With PBEsol (partly with r²SCAN force constants) + T-matrix and Boltzmann transport, we obtain for Te on Sb's site in AlSb (F-43m) (charge +1, no free-carrier scattering, 1e20 defects/cm³) (remark: the same calculation in r2SCAN missed its lab check on dopants that give free carriers; the defect's scattering is probably a little low) a phonon thermal conductivity at 200 K of 60.6 W/mK, a phonon thermal conductivity at 400 K of 26.5 W/mK and a phonon thermal conductivity at 600 K of 16.1 W/mK. Calculations on C<sub>2</sub>H<sub>4</sub> adsorbate on a bare silicon (100) substrate, p(2×2) buckled-dimer surface (adsorbed without dissociation, 0.85/nm²) with RPBE-D3//r²SCAN+rVV10 (remark: the same calculation in r2SCAN+rVV10 missed its lab check) yield an electronic adsorption energy ΔE<sub>ads</sub>, exothermic negative of -1.85 eV. With B2GP-PLYP-D3(BJ)//ωB97X-D3(BJ), we obtain for the gas-phase dissociative electron attachment e⁻ + TiCp2Me → TiCpMe⁻ + Cp (remark: not checked against measurements; a ground state's spin is unsure) a 0 K thermochemical threshold energy of 3.91 eV. Calculations on a Ge substitutional on As in arsenic selenide (As<sub>2</sub>Se<sub>3</sub>) (C2/m) (Wyckoff position 4i, 6-fold coordinated by Se, average bond length 2.68 Å) with hybrid DFT (HSE06) (remark: a further charge may be stable; this method missed its lab check) yield a highest stable charge state of 1 e and a lowest value of q among the stable charge states of -1 e. With RPBE on rescaled r²SCAN geometries, we obtain for interstitial H paired with Ti substituting for Al in copper dialuminide (CuAl<sub>2</sub>) (I4/mcm) (θ phase structure, 96-site supercell, 1.83 Å apart, sharing 3 host neighbours, H beside 3 Al) (remark: not checked against measurements; the interaction reaches far, so further shells and periodic images may matter) an E<sub>bind</sub> (> 0 attractive, < 0 repulsive) of 0.124 eV. With r²SCAN+rVV10 on rev-vdW-DF2 geometries, we obtain for an ordered monolayer of the thiol C11H24OS (R-SH → RS* + ½ H2, R = 11-hydroxyundecyl) on clean Cu(111) single-crystal surface (grafting density 5.21 molecules/nm², 2 per simulation cell) (remark: this kind of calculation missed its lab check; without the metal adatoms that real thiolates bind; such changes were mostly too negative) a work function change upon coating of -0.24 eV. Calculations on the etch step (*O)SiF3 + CH3F(g) → *OCH3 + SiF4(g) (CH3F breaking the last Si-O back bond; once the site has reacted with 1 HF) on a-SiO<sub>2</sub> with a surface fluorine concentration of 4.1 at./nm² (Si site with initial Si-F bond lengths of 1.56, 1.57 and 1.57 Å and Si-O of 1.61 Å, cleavage of the 1.61 Å bond, 1.45 nm² surface cell) with r²SCAN+rVV10 (remark: one patch of a glass that a learned potential made; one site of one small amorphous model; the surface is metastable, as it has a lower form) yield a ZPE correction to the activation energy from the adsorbed state of -0.04 eV, a ΔZPE (separated reactants → TS) of -0.01 eV, a ZPE correction to E<sub>ads</sub> (before reaction) of 0.03 eV and a zero-point contribution to ΔE<sub>rxn</sub> from separated reactants to separated products of 0.03 eV. With harmonic transition-state theory on optB88-vdW//rev-vdW-DF2, we obtain for the reaction MoCpN* → Mo(Cp)* + N* on Mo(110) (remark: the same calculation in rev-vdW-DF2 missed its lab check on barriers) a log10 k<sub>f</sub>(200 °C) in s⁻¹ of 3.0, a log10 k<sub>f</sub>(300 °C) in s⁻¹ of 4.8, a log10 k<sub>f</sub>(400 °C) in s⁻¹ of 6.1 and a log10 of the reverse rate constant in s⁻¹ at 300 °C, per site at unit coverages of 7.8.